Computed values

compound  symmetry  system  method  remark  result
the gas-phase dissociative ionization e⁻ + PF2Cl → PF2⁺ + Cl + 2 e⁻  -  -  PBE0-D3(BJ)//ωB97X-D3(BJ)  not checked against measurements  thermochemical threshold at 0 K 12.67 eV
reaction Ru(acac)* → Ru(CH3C(O)CC(CH3)O)* + H* on Ru/Si-terminated CsCl-type RuSi(110)  -  acac: acetylacetonate  r2SCAN+rVV10//rev-vdW-DF2  this method puts whole depositions too far uphill  reaction energy with each species adsorbed separately 0.12 eV
YF$_3$(010)  -  reaction YI* + 2 F* → Y vacancy + YF2I(g) at a top Y atom (originally bonded to 8 F), simulation cell with a 1.66 nm² cross-section parallel to the surface  HSE06-D3(BJ)//r2SCAN+rVV10  not checked against measurements  E$_{des}$(etch product) 5.96 eV
Σ5 (430)/(100)[001] asymmetric tilt grain boundary in rock-salt MgO  -  -  r2SCAN  not checked against measurements  interfacial energy of the grain boundary 1.814 J/m²; excess volume normalized by grain boundary area 1.21 Å
two-atom system of uncharged Cr and Ni in free space  -  most stable electronic state found, E = 0 for the dissociated atoms  scalar-relativistic MP2  not checked against measurements; less sure, as one determinant describes the pair poorly  potential energy of interaction with the atoms 1.5 Å apart 2.886 eV; potential energy of interaction with the atoms 1.6 Å apart 2.279 eV; potential energy of interaction with the atoms 1.8 Å apart 1.062 eV
low quartz (silica)  -  N$_{\mathrm{O}}$-N$_{\mathrm{O}}$ associate, charge -1, spin 1/2, about C1 symmetry, nucleus: O with 2 Si at 1.60 to 1.63 Å, 2.68 Å from the atom with the most spin  r2SCAN on HSE06 geometries  HSE06, which gave the structure, may spread the hole too far  C$_Q$(¹⁷O) -5.00 MHz; ∫(ρ↑ − ρ↓) dV over the atom's Voronoi cell 0.024 electrons
process e⁻ + Ir(CO)$_3$(NO) → Ir(CO)$_3$ + NO⁻ (dissociative attachment, gas phase)  -  -  ωB97M-V//ωB97X-D3(BJ)  not checked against measurements  thermochemical threshold at 0 K 1.62 eV
GaN:Si (P6_3mc, N_Si = 6.1×10²⁰ cm⁻³, substitutional on 1.39% of the N sublattice)  -  periodically repeated neutral dopants, lattice constants fixed at the undoped r2SCAN values, no SOC  LAK on r2SCAN geometries  not checked against measurements; the valence band edge is ill-defined  shift of the lowest majority-spin VBM-derived level upon doping -0.068 eV; spectral weight of the lowest component of the split valence band maximum in the majority-spin channel 73 %; doping-induced energy shift of the second-lowest VBM sublevel, majority spin 0.647 eV; majority-spin spectral weight of the second-lowest level of the split valence band edge 17 %
Al(NMe2)3 adsorbed on bare CoSi2(111), ending in a Si-Co-Si trilayer  -  coverage 0.91 × 10¹⁴ cm⁻², molecular state  vdW-DF2  -  min. d(Al–Co), adsorbate Al to surface Co 2.49 Å
AlB2-type VB2  P6/mmm  averaged over orientations, single crystal with fully diffuse surfaces  RPBE + a Boltzmann size-effect model  not checked against measurements; its bulk resistivity comes from a calculation that missed its lab check  295 K resistivity of a 5 nm-thick film 15.7 μΩ-cm; 295 K resistivity of a 10 nm-thick film 12.2 μΩ-cm; 295 K resistivity of a 20 nm-thick film 10.4 μΩ-cm; 295 K resistivity of a 50 nm-thick film 9.32 μΩ-cm
step in which adsorbed CH$_3$C(O)CHCHCHCHCH and adsorbed O react to give adsorbed CH$_2$C(O)CHCHCHCHCH and adsorbed OH on Mo(110)  -  -  r2SCAN+rVV10//rev-vdW-DF2  the same calculation in rev-vdW-DF2 missed its lab check; the barrier may be too low, as DFT didn't follow the whole path  activation energy relative to the separately adsorbed reactants 1.40 eV
post-reaction complex of the ligand exchange WF6 + AlCl3 → WClF5 + AlCl2F in the gas phase  -  singlet  PBE0-D3(BJ)//ωB97X-D3(BJ)  not checked against measurements  ΔH_298 with respect to the isolated reactants -39.2 kJ mol⁻¹
gaseous Sc(vinyl)Cl2  -  name: dichloro(vinyl)scandium  binary-encounter-Bethe (BEB) theory on Hartree-Fock orbitals with an ωB97M-V threshold  not checked against measurements; Hartree-Fock's electronic state may differ from DFT's  total ionization cross section at an incident electron energy of 100 eV 13.6 Å²; total ionization cross section at an incident electron energy of 200 eV 10.6 Å²; total ionization cross section at an incident electron energy of 500 eV 6.17 Å²; total ionization cross section at an incident electron energy of 1000 eV 3.73 Å²
bare W(110) surface  -  reaction BuPO3H2 → O2P(OH)Bu* + H* (by O-H scission; BuPO3H2 = butylphosphonic acid), A = 1.13 nm², P = 10 Pa  transition-state theory on rev-vdW-DF2//r2SCAN+rVV10  this method missed its lab check on sticking probabilities  log10 of the site-normalised net rate (s⁻¹) at 150 °C, parallel reactions not considered 4.3; log10 of the site-normalised net rate (s⁻¹) at 250 °C, parallel reactions not considered 4.3; log10 of the site-normalised net rate (s⁻¹) at 350 °C, parallel reactions not considered 4.3; log10 of the site-normalised net rate (s⁻¹) at 450 °C, parallel reactions not considered 4.2
Si_Cu defect 5.4 Å below the Cu(100) surface  -  -  rev-vdW-DF2  this method missed its lab check on pure metals  Si_Cu defect formation energy with chemical potentials from solid Si and solid Cu -0.27 eV
amorphous HfO2 with 6.7 OH per nm²  -  reaction O-H* + HfCp(NMe2)3 → O-Hf(C5H5)(NMe2)2* + HNMe2 (HfCp(NMe2)3 = (cyclopentadienyl)tris(dimethylamido)hafnium) at a full inhibitor layer of 3-hexyne (bound by hexyne + H* → C6H11*; 2.5 per nm²), less one molecule per cell,, 1.19 nm² cell  rev-vdW-DF2//r2SCAN+rVV10  not checked against measurements; includes a rearrangement of the surface; one patch of a glass that a learned potential made  reaction energy from the separated reactants to the separated products -1.24 eV
AlN  P63mc  Zn on Al's site at the I2 stacking fault on (0001), charge -1  r2SCAN  not checked against measurements  dopant segregation energy at the site closest to the fault plane, taken from the side of the polar fault with the lower dopant energy, negative values meaning segregation is favored 0.146 eV; minimum segregation energy over sites near the planar fault, for the side of the polar fault on which the defect has the lower energy, negative if bound to the fault -0.022 eV
gaseous La(tBu)Cl2  -  -  PBE0-D3(BJ)  -  La-C bond length (central atom to ligand) 2.388 Å; La-Cl bond length (central atom to ligand) 2.607 Å; central La atomic charge from intrinsic atomic orbitals 1.08 e; atoms-in-molecules (AIM) charge of the central La atom 1.95 e
amorphous In-Zn oxide (In:Zn = 5:1)  -  O atom (neighbours Zn at 1.99 Å (which has 4 O), In at 2.15 Å (6 O), In at 2.20 Å (5 O), In at 2.31 Å (6 O); 2.74 Å from the defect) at an O vacancy holding two H (charge +1; as two H on metals; the missing O was bonded to 4 In and 1 Zn; nearest metals Zn at 1.9 Å, In at 2.4 Å, In at 2.6 Å, In at 2.8 Å and In at 2.8 Å)  r2SCAN  a learned potential made the glass; the structure isn't a minimum in HSE06; this form is never the stable one in HSE06  contact hyperfine parameter for O-17 -12.7 MHz; smallest-magnitude principal value of the ¹⁷O hyperfine tensor -3.0 MHz; principal ¹⁷O hyperfine coupling constant of intermediate magnitude -3.1 MHz; ¹⁷O HFC tensor principal value of greatest magnitude -32.2 MHz
the aqueous cleavage of the Hf-N bond of Hf(OH)3-NHHf(OH)3 (a cluster model of the oxidised surface of a nitride of Hf) by OH⁻  -  3 further explicit waters, etchant at 1 mol/L, hydrolysis  PBE0-D3(BJ)/SMD//B3LYP-D4  this method missed its lab check; the metal has fewer neighbors than in many solids, so may react far more easily than its film; the metal may hold too few waters; ωB97M-V's barriers on metals are below measured ones; forms with a further bridge, which can be much lower, were left out  overall free-energy barrier ΔG‡ (25 °C, largest climb from the reactants or any earlier minimum) 41.5 kJ mol⁻¹; per-bond log10 TST rate (rate in s⁻¹) for 1 M etchant at T = 25 °C 5.5
H_i defect in amorphous In-Ga-Zn oxide, cation ratio In:Ga:Zn = 3:1:1  -  averaged over sites  DD-PBE0  a learned potential made the glass; not checked against measurements; some of its traps are shallow in r2SCAN, and may ionise in a larger cell  transition level ε(+/-) measured down from the CBM -0.61 eV; (+1/-1) charge transition level below the conduction band minimum, after any downhill hop in each charge state -0.61 eV
scandium trialuminide (Al$_3$Sc)  Pm$\bar{3}$m  Mg diffusion by exchange with a vacancy, Al-site substitutional–vacancy pair, vacancy also on the Al site  r2SCAN  not checked against measurements; activation energies built on it missed their lab check  migration energy for three-dimensional diffusion 1.06 eV; maximum saddle-point energy of the dopant-moving jumps, with the lowest dopant–vacancy pair as zero 0.75 eV
amorphous Al$_2$O$_3$ with 7.2 OH/nm²  -  reaction EtOH → OEt* + H* (by O-H scission; EtOH = ethanol), cell footprint 1.11 nm²  HSE06-D3(BJ)//r2SCAN+rVV10  r2SCAN+rVV10 missed its lab check on barriers; one patch of a glass that a learned potential made; the slab has a lower form  ΔE‡ (from the adsorbed state) 0.54 eV; apparent activation energy relative to the separated reactants -0.55 eV
4H-silicon carbide  -  Si$_{\mathrm{C}}$-Sc$_{\mathrm{Si}}$ associate, 4H polytype, charge 0, C3v symmetry, local vibrational mode: the only one, 2-fold degenerate, in a phonon gap  r2SCAN  its lab check passed, but had no case like this  harmonic wavenumber 649 cm⁻¹
intermediate in the aqueous cleavage of the Ga-Sb bond of GaCl2(H2O)-SbH2 (a cluster model of GaSb) by water  -  3 further explicit waters, in pure water, hydrolysis; at this point: with the bond whole and no new group other than water on the metal  ωB97M-V/SMD//B3LYP-D4  -  Wiberg bond index of the Ga–Sb bond to the leaving group 0.79; net atomic charge of the gallium centre from intrinsic atomic orbitals 0.79 e; net atomic charge of the leaving Sb from IAO population analysis 0.73 e
wurtzite ZnO  P63mc  Ag on Zn's site, charge -1, atom: Zn with 4 O at 1.91 to 1.99 Å, 3.2 Å from the defect  HSE06 ΔSCF on r2SCAN geometries  such values missed their lab check, which had only other elements  Zn 2p binding energy shift with respect to the pristine bulk -0.56 eV
amorphous In-Ga-Zn-O (In:Ga:Zn = 1:1:2)  -  O atom (bonded to 2 Ga and 2 Zn; 2.51 Å from the defect) at interstitial H (charge -1; as H on metal; nearest metals Zn at 1.7 Å, Ga at 1.7 Å, Zn at 2.9 Å, Zn at 3.0 Å and In at 3.3 Å)  LAK on r2SCAN geometries  such values missed their lab check; a learned potential made the glass; usually not the lowest form at this charge; includes a lasting rearrangement of the glass  ¹⁷O quadrupole coupling constant (C_Q) 2.56 MHz
dissociative electron attachment to gas-phase ReCl$_3$ yielding ReCl$_2$⁻ + Cl  -  -  B2GP-PLYP-D3(BJ)//ωB97X-D3(BJ)  not checked against measurements  thermochemical threshold at 0 K 1.03 eV
zinc-blende indium phosphide  -  Bi$_{\mathrm{P}}$  HSE06  spin-orbit coupling matters here, and is left out; a charge may not be stable  transition level ε(+/0) measured from the VBM 0.09 eV; transition level ε(+/0) measured down from the CBM 1.33 eV
bare Pt(111) surface  -  reaction Ru(tmm)(CO)3 → Ru(tmm)(CO)2* + CO* (Ru(tmm)(CO)3 = tricarbonyl(trimethylenemethane)ruthenium) at a full inhibitor layer of acetylacetone (enol) (bound by Hacac → C5H7O2* + ½ H2; 2.4 per nm²), cell footprint 1.67 nm²  rev-vdW-DF2//r2SCAN+rVV10  not checked against measurements; a higher saddle may lie on the way; from a constrained structure, not a true saddle  apparent activation energy relative to the separated reactants 2.28 eV; ΔE‡ (from the adsorbed state) 2.85 eV; transition-state destabilization by the inhibitor (positive if raised), inhibited minus uninhibited surface at their respective best sites 5.28 eV
gaseous Nb(SH)  -  name: (sulfanyl)niobium  binary-encounter-Bethe (BEB) theory on Hartree-Fock orbitals with an ωB97M-V threshold  not checked against measurements; Hartree-Fock's electronic state may differ from DFT's  k$_{iz}$ (Maxwellian, T$_e$ = 2 eV) 1.2e-15 m³/s; k$_{iz}$ (Maxwellian, T$_e$ = 3 eV) 6.4e-15 m³/s; k$_{iz}$ (Maxwellian, T$_e$ = 5 eV) 2.9e-14 m³/s; k$_{iz}$ (Maxwellian, T$_e$ = 10 eV) 1.1e-13 m³/s
the reaction CCCC* → CCC* + C* on Si-terminated tetragonal WSi2(112)  -  -  optB88-vdW//rev-vdW-DF2  the same calculation in rev-vdW-DF2 missed its lab check; the surface itself rearranges; the barrier may be too low, as DFT didn't follow the whole path; the barrier may be far too high, as the path may not begin at the reactant's lowest pose  activation energy (E$_a$) relative to the adsorbed reactant state 1.51 eV